Computed values

1. Ti2Ge (I4/mcm), (101) face, 11.7 Å thick film: r²SCAN surface energy γ 1.95 J/m²
2. Mg3Y3Au2Ga (P-62m): r²SCAN+SOC computed band gap 0.00 eV
3. Hf2S3Se (P3m1), neutral S-on-Se antisite, 24-atom cell: evGW0@PBEsol computed max. energy gap near EF 1.580 eV, computed ε(lowest unoccupied) − ε(highest occupied) 1.580 eV
4. TaFeGe (P-62m), Al dopant on a Ge site (Al_Ge) (next to 6 Fe and 3 Ta), 11.1% Al-doped: GGA-PBEsol electronic density of states near the Fermi level (within about 0.4 eV) 0.594 states/eV per atom, spin polarization near the Fermi level -6.84 %, total spin magnetic moment of the cell 12.2 Bohr magnetons, maximum atom-resolved spin moment 1.377 Bohr magnetons
5. Ru3Ir (P-6m2), (11-20) face, 8.1 Å thick film: r²SCAN+SOC electronic density of states near the Fermi level (within about 0.2 eV) 1.347 states/eV per atom
6. CaGe2O5 (Pbam): HSE06+BSE refractive index n at 589 nm with electron-hole interaction 1.976
7. UHg2 (P6/mmm), (10-10) face, 17.6 Å thick film: LDA electronic density of states near the Fermi level (within about 0.2 eV) 2.038 states/eV per atom, spin polarization near the Fermi level 55.87 %, maximum atom-resolved spin moment 2.500 Bohr magnetons
8. Pd2Ni6N (Fm-3m): SevenNet-l3i5 (machine-learned potential) lowest zone-center optical phonon frequency (negative if imaginary) 61.11 cm-1